Calculated properties

amorphous indium gallium zinc oxide with an atomic ratio of In:Ga:Zn = 1:3:2, In atom (bonded to 6 O; 3.93 Å from the defect) at interstitial H (charge -1; as a hydroxyl; nearest metals Ga at 2.5 Å, Zn at 2.5 Å, Zn at 2.6 Å, Ga at 2.7 Å and In at 2.9 Å) by HSE06 on r2SCAN geometries (remark: such values missed their lab check, which had only other elements; a learned potential made the glass; metals trap two of the electrons, and in HSE06 such forms are almost never as stable as charge +1; includes a lasting rearrangement of the glass) -> ¹¹⁵In quadrupole coupling C_Q (eQV_zz/h) -81 MHz